First-principles data

According to DFT (r2SCAN), CePd2Sn2 in P21/m (remark: the magnetic order is undecided) has a magnetic moment of 0.22 μB/atom.
According to HSE06, with r2SCAN's spin-orbit correction, ZnAlSbTe in Pmn21 (light: 520, lifetime: 1, gap: HSE06, bands: semilocal) has a computed band gap in the cell of 1.98 eV.
According to r2SCAN+U, Cu5FeO8 in P-1 has a shear modulus of 39 GPa and a Young's modulus of 104 GPa.
According to DFT (r2SCAN), V5Ga2C3 in R-3m has a volume of 11.2 Å³/atom.
According to DFT (r2SCAN), bismuth scandate in R3c has a magnetic moment of 0.00 μB/atom.
At the DFT (r2SCAN) level, ZrGe3 in Cmcm shows a formation energy of -0.37 eV/atom.
According to r2SCAN+rVV10, a (2 2 1)-oriented surface of Th2Cu2Sn in P4/mbm has a surface energy of 1.48 J/m2.
According to DFT (r2SCAN), a (1 3 0)-oriented surface of LaIr2Ga3 in Cmcm has a work function of 3.75 eV.
At the DFT (r2SCAN) level, the (010) surface of SrSiN2 in Cmce shows an ionization potential of 1.92 eV.
At the DFT (r2SCAN) level, Nb3Fe8Al in P3m1 shows a shear modulus of 87 GPa and a Young's modulus of 220 GPa.
At the r2SCAN+U level, NiAsO3 in P21/c shows a shear modulus of 38 GPa and a Young's modulus of 101 GPa.
According to derived from r2SCAN and from AFQMC on cohesion (with the RPA's size correction), monoclinic indium germanate has a cohesive energy by AFQMC per volume of 0.3725 eV/Å³.
At the hybrid DFT (HSE06) level, SrCa2Ti2O7 in I4/mmm shows a computed band gap of 3.35 eV.
According to DFT (r2SCAN), the (301) surface of Nb2C in Pnma has a work function of 4.22 eV.
According to DFT (r2SCAN), MgPt3Ga2 in P63/mmc has a shear modulus of 59 GPa and a Young's modulus of 157 GPa.
At the PBEsol+DMFT at 600 K with a fixed double counting, paramagnetic level, FePt5 in Cmmm shows a paramagnet's gap by DMFT of 0.0 eV, an instantaneous local moment by DMFT of 3.066 μB and a lasting local moment by DMFT of 2.93 μB.